{"formula": "polar tetragonal (P4mm) BaTiO₃(001) slab between the (001) faces of two short-circuited platinum electrodes", "case": "17 cation planes thick, ending in BaO, fcc Pt strained to fit the film, abrupt single-domain model, with Ca in place of all the outermost cations at its top interface, polarized away from the top interface, reached by spontaneous reversal from the opposite polarity, planes counted from the interface that the polarization points away from", "xc": "r2SCAN+rVV10", "remark": "not checked against measurements", "PDOS of cation plane 13 at the Fermi level [per eV per cation]": 1.4e-06, "PDOS of cation plane 14 at the Fermi level [per eV per cation]": 0.00036, "PDOS of cation plane 15 at the Fermi level [per eV per cation]": 0.00012, "PDOS of cation plane 16 at the Fermi level [per eV per cation]": 0.0061, "PDOS of cation plane 17 at the Fermi level [per eV per cation]": 0.017}
{"formula": "tetragonal P4mm BaTiO₃ (001) grown on a SrO-terminated SrRuO₃(001) bottom electrode and capped with an Ag(001) top electrode, in short circuit", "case": "17 cation planes thick, ending in TiO2, cubic perovskite SrRuO3 and fcc Ag strained to fit the film, abrupt single-domain model, polarized away from the top interface, reached by spontaneous reversal from the opposite polarity, planes counted from the interface that the polarization points away from", "xc": "r2SCAN+rVV10", "remark": "not checked against measurements", "PDOS of cation plane 13 at the Fermi level [per eV per cation]": 0.0010, "PDOS of cation plane 14 at the Fermi level [per eV per cation]": 3.9e-05, "PDOS of cation plane 15 at the Fermi level [per eV per cation]": 0.0056, "PDOS of cation plane 16 at the Fermi level [per eV per cation]": 0.0013, "PDOS of cation plane 17 at the Fermi level [per eV per cation]": 0.081}
{"formula": "a shorted capacitor of tetragonal (P4mm) PbTiO3 (001) between Pt(001) electrodes", "case": "17 cation planes thick, ending in TiO2, fcc Pt strained to fit the film, abrupt single-domain model, with Al in place of all the outermost cations at its top interface, polarized toward the top interface, reached by spontaneous reversal from the opposite polarity, planes counted from the interface that the polarization points away from", "xc": "r2SCAN+rVV10", "remark": "not checked against measurements", "PDOS of cation plane 13 at the Fermi level [per eV per cation]": 0.0047, "PDOS of cation plane 14 at the Fermi level [per eV per cation]": 0.0012, "PDOS of cation plane 15 at the Fermi level [per eV per cation]": 0.12, "PDOS of cation plane 16 at the Fermi level [per eV per cation]": 0.031, "PDOS of cation plane 17 at the Fermi level [per eV per cation]": 0.0020}
{"formula": "polar tetragonal (P4mm) PbZr₀.₅Ti₀.₅O₃(001) slab between the (001) faces of two short-circuited gold electrodes", "case": "16 cation planes thick, ending in (Zr,Ti)O2 below and PbO above, ordered alloy, fcc Au strained to fit the film, abrupt single-domain model, polarized away from the top interface, planes counted from the interface that the polarization points away from", "xc": "r2SCAN+rVV10", "remark": "not checked against measurements", "PDOS of cation plane 13 at the Fermi level [per eV per cation]": 0.00013, "PDOS of cation plane 14 at the Fermi level [per eV per cation]": 0.0052, "PDOS of cation plane 15 at the Fermi level [per eV per cation]": 0.011, "PDOS of cation plane 16 at the Fermi level [per eV per cation]": 0.12}